Task: estimate the r²SCAN on HSE06 geometries result for a chlorine-for-oxygen substitution in m-zirconium oxide (charge +2, spin 1/2, on the O site with 3 Zr at a mean 2.09 Å, about C1 symmetry, nucleus: Zr with 6 O at 2.02 to 2.33 Å and 1 Cl at 2.45 Å, 2.33 Å from the atom with the most spin) (remark: this charge is never the stable one; the isotropic part lacks core polarization; in a test radical the isotropic part was over 25% off the all-electron value).
Answer: axial hyperfine parameter b of ⁹¹Zr (defined by A∥ = a + 2b) -0.96 MHz